DFT results

OH-terminated α-cristobalite SiO2(101) with 4.9 single Si-OH groups per nm², band of the O-H stretch of weakly hydrogen-bonded OH bonded to La and Si (mixed with the O-H stretch of weakly hydrogen-bonded OH bonded to Si; one mode per cell) at the reacting site after the step La-O-H* + Hf(NMe2)4 → La-O-Hf(NMe2)3* + HNMe2 (earlier: LaCp3 binds at O-H and loses Cp as CpH, then H2O replaces the grafted group's Cp with OH, releasing CpH (twice)), 1.6 nm² cell | r²SCAN+rVV10 (remark: other bonds also changed, which the equation doesn't show; the product may have lower forms) | mean length of the stretching bonds 0.970 Å | Cartesian force constant between the bond's two atoms (along the bond) 46.7 eV/Å² | share of the named motion in the band 79 % | hydrogen-bond length from H to O 2.43 Å